DFT results

a free-standing (112) film of 6 cation layers cut from anatase (I41/amd) TiO2, with 2 H2O taken up on each face per 29 Å² cell
functional: r2SCAN+rVV10
remark: not checked against measurements
separation of cation layers 1 and 2 (layer 1 outermost, mean of the two faces): 2.306 Å
separation of cation layers 2 and 3 (layer 1 outermost, mean of the two faces): 2.325 Å
separation of cation layers 3 and 4 (layer 1 outermost, mean of the two faces): 2.321 Å

gaseous SiF3(NHEt)
functional: PBE0-D3(BJ)
distance from the central Si to the ligand F atom: 1.575 Å
distance from the central Si to the ligand N atom: 1.669 Å
intrinsic atomic orbital (IAO) charge of the central Si atom: 1.99 e
central-atom Si charge from Bader charge analysis: 3.29 e

Y_Hf–V_O pair at the 180° domain wall lying in the (100) plane of the polar o-phase (Pca2₁) of HfO2, with the tetragonal pattern reversed and the polar layers in register, charge +1, defect at (0, 0, 0) and (-0.25, -0.25, 0.25) of the non-polar parent's cell, 3-fold O site, one defect per 51 Å² of wall, wall moving with oxygen crossing the cation plane
functional: r2SCAN on r2SCAN+rVV10 geometries
remark: not checked against measurements
E_b of the pristine domain wall (same wall area): 0.090 eV

hydrogen-passivated Si(100)-2×1 surface with a single H on every dimer atom, reacted acetylacetone (enol) (turned into C5H9O2 (with H from the slab, on Si)), at a coverage of 0.85/nm²
functional: r2SCAN on r2SCAN+rVV10 geometries
remark: other products may be lower
adsorption-induced vacuum level shift ΔE_vac (relative to the surface without adsorbate): 0.08 eV

polar orthorhombic (Pca21) Hf0.5Zr0.5O2 with Mg on 3.12% of the cation sites and compensating vacancies on 1.56% of the O sites, (111) film at +1% biaxial strain, one quasi-random Zr16Hf15MgO63 cell, single domain, axis 1 the long one and 3 along the polarization as counted from fluorite
functional: r2SCAN+rVV10
remark: not checked against measurements
stiffness coefficient C44: 82 GPa
stiffness coefficient C55: 76 GPa
stiffness coefficient C66: 114 GPa

decomposition of adsorbed Hf(NH2)Cl2 to adsorbed HfCl2 and adsorbed NH2 on Hf/N-terminated HfN(100)
functional: harmonic transition-state theory on RPBE//rev-vdW-DF2
log10(k_1/s⁻¹), forward step, T = 200 °C: 3.2
log10(k_1/s⁻¹), forward step, T = 300 °C: 4.9
log10(k_1/s⁻¹), forward step, T = 400 °C: 6.1

Pt2 cluster adsorbed on clean GaN(10-10), most stable cluster geometry obtained, surface reaction not included
functional: HSE06+D3(BJ)//r2SCAN+rVV10
remark: the same calculation in r2SCAN+rVV10 missed its lab check
−E_form per atom of the adsorbed cluster, relative to isolated adatoms (positive = stable): 0.22 eV
E_detach (one atom to an isolated adatom): 0.45 eV
mean adsorption energy per atom relative to free atoms (positive = exothermic): 4.04 eV

complexation reaction [TiO(OH)4]²⁻ + C2H4O2 = [TiO(C2H3O2)(OH)3(H2O)]²⁻ in water, ligand, in any protonation state: acetate
functional: ωB97M-V/SMD//B3LYP-D4 with 12 explicit outer waters plus a DLPNO-CCSD(T) correction found without them
remark: not checked against measurements, and ωB97M-V/SMD's mean absolute error on binding constants is 1.8 log units
log K at 25 °C: 5.3